Computed values

α-quartz SiO2, Se-for-O substitution, N↑ − N↓ equivalent to 1 μB at q = -1 and 0 μB at q = -2, higher-lying local minimum at q = -2
functional: HISS
remark: one charge is never the lowest (negative U); it has rearranged away from the named sites; such values missed their lab check
Franck–Condon relaxation energy in charge state -1 after a vertical transition from charge state -2: 3.24 eV
Franck–Condon relaxation energy in charge state -2 after a vertical transition from charge state -1: 1.96 eV

baddeleyite-type HfO2, native O interstitial, μ_tot(q = 0) = 0 μB, μ_tot(q = -1) = 1 μB
functional: HISS
remark: a lower electronic state was found; one charge is never the lowest (negative U); from an extrapolated curve; such values missed their lab check
Franck–Condon relaxation energy in charge state -1 after a vertical transition from charge state 0: 4.22 eV